Calculated properties

compound; system; theory; remark; standard Gibbs energy change at 25 °C [kJ/mol]
aqueous conversion of [Sc(C5H7O2)(OH)(H2O)3]⁺ (octahedral, singlet, ligand bound by 2 carbonyl O) to [Sc(C5H7O2)(OH)(H2O)4]⁺ (pentagonal bipyramidal, singlet, ligand bound by 2 carbonyl O); "balanced by liquid water; ligand, in any protonation state: acetylacetonate"; r2SCAN-D4/SMD//B3LYP-D4 with no outer waters; not checked against measurements; 11.2
aqueous conversion of [Sb(H2PO4)2(OH)(H2O)] (seesaw, singlet, ligand bound by 2 phosphoryl O, protonated at phosphoryl O ×4) to [Sb(HPO4)(H2PO4)(H2O)2] (seesaw, singlet, ligand bound by 2 phosphoryl O, protonated at phosphoryl O ×3); "balanced by liquid water; ligand, in any protonation state: phosphate"; LC-ωPBE-D3(BJ)/SMD//B3LYP-D4 with no outer waters; not checked against measurements; 9.5
the aqueous conversion of [Sr(C2H4NO2)(OH)(H2O)6] (distorted dodecahedral, singlet, ligand bound by 1 carboxyl O) to [Sr(C2H4NO2)(OH)(H2O)4] (capped octahedral, singlet, ligand bound by 1 amine N and 1 carboxyl O); "balanced by liquid water; ligand, in any protonation state: glycinate"; PBE0-D3(BJ)/SMD//B3LYP-D4 with no outer waters; not checked against measurements; -2.4
aqueous conversion of [TiO(C3H3O4)(H2O)3]⁺ (octahedral, singlet, ligand bound by 2 carboxyl O, protonated at carboxyl O) to [Ti(C3H3O4)(OH)2(H2O)3]⁺ (octahedral, singlet, ligand bound by 1 carboxyl O, protonated at carboxyl O); "balanced by liquid water; ligand, in any protonation state: malonate"; ωB97M-V/SMD//B3LYP-D4 with 12 explicit outer waters and a learned potential's vibrations; "not checked against measurements; unsure by about 10 kJ/mol"; 7.0
the aqueous conversion of [Ce(C6H4O2)2(H2O)4]⁻ (distorted dodecahedral, doublet, ligand bound by 4 phenolic O) to [Ce(C6H4O2)2(H2O)2]⁻ (pentagonal pyramidal, doublet, ligand bound by 4 phenolic O); "balanced by liquid water; ligand, in any protonation state: catecholate"; ωB97M-V/SMD//B3LYP-D4 with no outer waters; not checked against measurements; -0.6
aqueous conversion of [Zn(CH2N5)2(OH)(H2O)]⁻ (distorted tetrahedral, singlet, ligand bound by 2 ring N) to [Zn(CH2N5)2(OH)(H2O)2]⁻ (trigonal bipyramidal, singlet, ligand bound by 2 ring N); "balanced by liquid water; ligand, in any protonation state: 5-aminotetrazolate"; r2SCAN-D4/SMD//B3LYP-D4 with no outer waters; not checked against measurements; 5.7
aqueous conversion of [La(NH2OH)(OH)(H2O)6]²⁺ (square antiprismatic, singlet, ligand bound by 1 amine N, protonated at O on N) to [La(NH2O)(H2O)6]²⁺ (dodecahedral, singlet, ligand bound by 1 O on N and 1 amine N); "balanced by liquid water; ligand, in any protonation state: hydroxylamine"; ωB97M-V/SMD//B3LYP-D4 with 12 explicit outer waters and a learned potential's vibrations; "not checked against measurements; unsure by about 10 kJ/mol"; 14.0
aqueous conversion of [Mo(C6H4O2)(H2O)4]⁺ (octahedral, quartet, ligand bound by 2 phenolic O) to [Mo(C6H5O2)(OH)(H2O)4]⁺ (octahedral, quartet, ligand bound by 1 phenolic O, protonated at phenolic O); "balanced by liquid water; ligand, in any protonation state: catecholate"; PBE0-D3(BJ)/SMD//B3LYP-D4 with no outer waters; "not checked against measurements; a structure keeps a stray imaginary mode"; 24.6